formula	symmetry	theory	remark	result
orthorhombic Co1 O5 Si2	Cccm	r2SCAN+U	-	largest atomic moment 2.49 μB; magnetisation 0.00 T; lead of parallel spins over the best other order -19 meV per magnetic atom
tetragonal Ba1 Nd1 O6 Ru2	P4/mmm	DFT-PBE	4f moments left out	largest atomic moment 0.75 μB; magnetisation 0.00 T; size of the spin polarisation at Fermi level 0.0 %; lead of parallel spins over the best other order -8 meV per magnetic atom
tetragonal Fe1 K2 O4 Sc1	I-4	r2SCAN+rVV10	-	largest atomic moment 3.67 μB; magnetisation 0.00 T; lead of parallel spins over the best other order -4 meV per magnetic atom
orthorhombic B1 Mn1 Si1	Pmn21	DFT-PBE	-	largest atomic moment 0.54 μB; magnetisation 0.00 T; size of the spin polarisation at Fermi level 0.0 %; lead of parallel spins over the best other order -14 meV per magnetic atom
rhombohedral Br3 Li1 Ni1	R3c	r2SCAN+U+rVV10	-	largest atomic moment 1.62 μB; magnetisation 0.00 T; lead of parallel spins over the best other order -53 meV per magnetic atom
Li2Eu2H5F	P4/mmm	DFT (r2SCAN)	-	largest atomic moment 6.81 μB; magnetisation 1.55 T; size of the spin polarisation at Fermi level 100 %; lead of parallel spins over the best other order 12 meV per magnetic atom
monoclinic Ca1 O6 Rh1 Sr2	P21/c	DFT (r2SCAN)	-	largest atomic moment 1.27 μB; magnetisation 0.00 T; lead of parallel spins over the best other order -26 meV per magnetic atom
CaCo2Ga3	Cmcm	DFT (r2SCAN)	-	largest atomic moment 1.47 μB; magnetisation 0.00 T; size of the spin polarisation at Fermi level 0.0 %; lead of parallel spins over the best other order -18 meV per magnetic atom